Computed values

formula & space group & system & theory & remark & highest zone-center phonon frequency [cm-1] \\
\hline
tetragonal ordered CuS$_{0.5}$Te$_{0.5}$ & P$\bar{4}$m2 & - & LDA & without LO-TO splitting & 373 \\
Al4Te3SeAt4 & P1 & - & rVV10 & without LO-TO splitting & 362 \\
rhombohedral InLuKCsCl$_{6}$ & R3 & on the lattice of CsKScInCl6 & GGA-PBEsol & without LO-TO splitting & 280 \\
trigonal VBaSbO$_{6}$ & P312 & - & PET-OMAD-S (machine-learned potential) & without LO-TO splitting & 670 \\
Pb5SnS4Se2 & P-3m1 & +1.2% biaxial strain in the (11-20) plane & r²SCAN & without LO-TO splitting & 225 \\
Ta2CAs & R3m & - & GGA-PBEsol & without LO-TO splitting & 629 \\
AgGa2AsSe2 & I-4m2 & - & PET-MAD-S 1.6 (machine-learned potential) & without LO-TO splitting & 265 \\
HgZn2CdSSe3 & Cm & +1.5% biaxial strain in the (001) plane, other dimensions held & r²SCAN & without LO-TO splitting & 258 \\